Calculations on CrCoPt2 (P4/mmm) with r2SCAN meta-GGA yield a theoretical density of 14.91 g/cm^3, a ΔE vs. competing phases of 44 meV/atom, a cohesive energy per atom of 5.15 eV/atom and a D(E_F) of 0.59 per eV per atom.
With r2SCAN's bands and phonons, by Fröhlich's formula, we obtain for BaZn(BO3)F (P-6) a dimensionless Fröhlich carrier–phonon coupling (greater of α_e and α_h, r²SCAN phonons) of 6.4.
With r2SCAN+rVV10, we obtain for a (111)-oriented La3HfO surface (Pm-3m) a specific surface energy of 1.27 J m⁻².
With r2SCAN meta-GGA, we obtain for RaTm2O4 (Cmcm) a mean atomic volume of 15.6 Å3/atom.